Simulation summary

[ωB97M-V//ωB97X-D3(BJ)] gas-phase dissociation GaF3(PMe3)⁻ (in loosely held pieces) → GaF3⁻ + PMe3 (remark: not checked against measurements): dissociation energy at 0 K = 0.36 eV
[HSE06] doubly H-occupied O vacancy in amorphous indium zinc oxide (In/Zn = 2/1) (remark: a learned potential made the glass; not checked against measurements): site-to-site standard deviation of the H incorporation energy into the vacancy from H₂ gas, per H, q = 0 (empty) and q = 0 (filled), EF at the CBM = 0.18 eV, site-to-site standard deviation of the H incorporation energy into the vacancy from H₂ gas, per H, q = +2 (empty) and q = 0 (filled), EF at the CBM = 0.54 eV
[binary-encounter-Bethe (BEB) theory on Hartree-Fock orbitals with an ωB97M-V threshold] gaseous Ge(SH)2, name: bis(sulfanyl)germanium (remark: not checked against measurements): rate coefficient for ionization by electron impact (Maxwell–Boltzmann distribution, k_BT_e = 2 eV) = 5.4e-16 m³/s, rate coefficient for ionization by electron impact (Maxwell–Boltzmann distribution, k_BT_e = 3 eV) = 3.9e-15 m³/s, rate coefficient for ionization by electron impact (Maxwell–Boltzmann distribution, k_BT_e = 5 eV) = 2.2e-14 m³/s, rate coefficient for ionization by electron impact (Maxwell–Boltzmann distribution, k_BT_e = 10 eV) = 9.9e-14 m³/s
[HSE06 on r2SCAN geometries] an extra Rh atom in hydrogenated amorphous silicon carbonitride (SiCN:H) with 39% H, charge -1, Fermi level at mid-gap, mean over cells' lowest sites (remark: not checked against measurements; the glass is a bond-switching model): solution energy relative to a free Rh atom = -2.91 eV
[r2SCAN+rVV10] bare Mo(110), reaction HexSH → C6H13* + S* + H* (in which further bonds part too; HexSH = hexanethiol), 1.12 nm² cell (remark: crowded by its periodic images): atoms-in-molecules (AIM) charge of the reacting C atom at the transition state = -0.20 e, atoms-in-molecules (AIM) charge of the reacting S atom at the transition state = -0.53 e
[rev-vdW-DF2//r2SCAN+rVV10] W(NtBu)2(NMe2)2 adsorbed on hydroxylated bixbyite Y2O3(111), with 3.1 bridging OH per nm², undissociated, 0.52 molecules/nm² (remark: not checked against measurements; a bond of the surface opens): Ead (negative values indicate attraction to the surface) = -1.62 eV
[r2SCAN+rVV10] Gd-doped layered hexagonal AlN (8.33% of cation sites, layers held flat), Al₄₄Gd₄N₄₈ SQS supercell, one configuration, coherent with wurtzite (0001) at -3% biaxial strain: effective coordination number of aluminum = 3.4, average bond length of Al = 1.807 angstrom, effective coordination number of gadolinium = 3.4, average bond length of Gd = 2.157 angstrom, effective coordination number of nitrogen = 3.2, average bond length of N = 1.810 angstrom
[r2SCAN+rVV10] a 4-atom Sb cluster on bare cubic TaN(100), distorted, lowest form found, unreacted with the surface (remark: this method missed its lab check; the slab's magnetism may be an artefact; a soft, vacancy-free slab, unlike the real crystal): Eb = [n E_adatom/slab − E_cluster/slab − (n − 1) E_slab]/n = 0.50 eV, energy required to detach a single atom from the cluster onto the bare surface as an isolated adatom = 0.71 eV, E_bind per atom, free-atom reference (positive = stable) = 3.45 eV, splitting energy into 2-atom + 2-atom adsorbed clusters = 0.29 eV
[r2SCAN-D4//PBE0-D3(BJ)] gas-phase reaction GeMe3(OEt) → GeMe3 + OEt (remark: not checked against measurements): reaction enthalpy for bond cleavage at 298 K = 364.3 kJ mol⁻¹
[r2SCAN+rVV10//rev-vdW-DF2] the reaction HfI* → Hf* + I* on Si-terminated HfSi(210) (axes b < c < a) (remark: the same calculation in rev-vdW-DF2 missed its lab check; the top lies below the separated reactants or products): ETS − EIS, with the adsorbed reactant as initial state = 1.00 eV
[rev-vdW-DF2] dissociation of adsorbed CH₃F into adsorbed CH₃ and F on Cu(111): length of the breaking C-F bond in the transition state = 2.18 angstrom, magnitude of the imaginary vibrational wavenumber at the saddle point, slab kept rigid = 261 1/cm, Q_ads^TS (Bader, net) = -0.47 e, change in forward activation energy on including zero-point energy = -0.15 eV
[RPBE//rev-vdW-DF2] AlF on W(110), 1.14 nm² of surface per periodic cell (remark: not checked against measurements; lies above a mixture of thinner and denser layers in rev-vdW-DF2): mean adsorption energy per adsorbate at 3.5 per nm² (negative values mean binding) = -2.64 eV, mean adsorption energy per adsorbate at 5.3 per nm² (negative values mean binding) = -2.58 eV
[rev-vdW-DF2] AlH₂Cl adsorbed on Al-terminated γ-TiAl(110) (remark: a bond is so stretched that an adsorbate may be little more than its pieces): ΔE_ZPE upon adsorption = 0.07 eV, total net Bader charge summed over the adsorbate atoms = -1.36 e, Δφ on adsorption at 1.37 nm² per adsorbate = 0.37 eV, ω_max of the adsorbate (harmonic) = 1344 1/cm
[B3LYP-D4/C-PCM] Si–N hydrolysis at Si(OH)₂-NH in cyclic Si(OH)₂NH(SiH₂NH)₃ (silicon nitride cluster model, aq, H₃PO₄-assisted), 3 additional explicit water molecules, 1 M etchant, associative mechanism (remark: this method missed its lab check; ωB97M-V's Si-N barriers are far below those from measured etch rates): G(top) − G(bottom) at 25 °C for the two points that set the ωB97M-V barrier = 47.6 kJ mol⁻¹
[r2SCAN] diamond (C), substitutional niobium (Nb_C), minimum-energy configuration at every charge state: relaxation volume in charge state -1 with the Fermi level at the valence band maximum = 15.8 Å³, relaxation volume in charge state -1 with the Fermi level at the conduction band minimum = 15.0 Å³, slope of defect formation energy vs. (001) biaxial tensile strain, charge state -1, Fermi level at VBM = -794 meV/%, ∂E_form/∂ε for [110] uniaxial loading with free lateral relaxation, tensile strain positive, charge -1, Fermi energy at the VBM = -392 meV/%
[harmonic transition-state theory on r2SCAN+rVV10//rev-vdW-DF2] SiH₂I₂(ads) → SiHI₂(ads) + H(ads) on Si-terminated tetragonal WSi₂(112) (remark: the same calculation in rev-vdW-DF2 missed its lab check on barriers): decadic logarithm of the forward rate coefficient in s⁻¹ at 200 °C = 10.4, decadic logarithm of the forward rate coefficient in s⁻¹ at 300 °C = 10.8, decadic logarithm of the forward rate coefficient in s⁻¹ at 400 °C = 11.1, log10(k_rev/s⁻¹) at 300 °C, per site at unit coverages = -1.8, reactive sticking coefficient at 300 °C (log10) = -0.7